{"formula": "CdAlGeAs₃", "sg": "P4̄", "xc": "r2SCAN+rVV10", "volume [Å³ per atom]": 24.1}
{"formula": "VPt₂Sb₃", "sg": "P2₁/m", "xc": "r2SCAN+rVV10", "volume [Å³ per atom]": 21.0}
{"formula": "AuScTe₃", "sg": "Pnma", "xc": "r2SCAN+rVV10", "volume [Å³ per atom]": 29.3}
{"formula": "PtRh₂Se₅", "sg": "P1̄", "xc": "r2SCAN+rVV10", "volume [Å³ per atom]": 19.4}
{"formula": "ScInSe₃", "sg": "P3m1", "xc": "r2SCAN+rVV10", "volume [Å³ per atom]": 26.7}
{"formula": "CuSc₂O₄", "sg": "C2/c", "xc": "r2SCAN meta-GGA", "volume [Å³ per atom]": 12.2}
{"formula": "TaIrB", "sg": "Pnma", "xc": "r2SCAN meta-GGA", "volume [Å³ per atom]": 12.5}
{"formula": "PtInS₄", "sg": "R3̄m", "xc": "r2SCAN+rVV10", "volume [Å³ per atom]": 20.4}
{"formula": "CTeO₅", "sg": "P4/nmm", "xc": "r2SCAN+rVV10", "volume [Å³ per atom]": 14.1}
{"formula": "Ba₃Sc₂N₄", "sg": "C2/c", "xc": "r2SCAN meta-GGA", "volume [Å³ per atom]": 20.3}
{"formula": "Y₃GaO₆", "sg": "Ibca", "xc": "r2SCAN+U", "volume [Å³ per atom]": 13.8}
{"formula": "HfTiMn₃Si", "sg": "P6₃mc", "xc": "r2SCAN meta-GGA", "volume [Å³ per atom]": 14.3}
{"formula": "AgSbTe₃", "sg": "C2/m", "xc": "r2SCAN+rVV10", "volume [Å³ per atom]": 29.4}
{"formula": "Ag₂IrGa", "sg": "P4/nmm", "xc": "r2SCAN meta-GGA", "volume [Å³ per atom]": 15.9}
{"formula": "Cu₂SnTaTe₅", "sg": "P1̄", "xc": "r2SCAN+rVV10", "volume [Å³ per atom]": 28.7}
{"formula": "Rb2MgBr4", "sg": "I4/mmm", "xc": "r2SCAN+rVV10", "volume [Å³ per atom]": 33.4}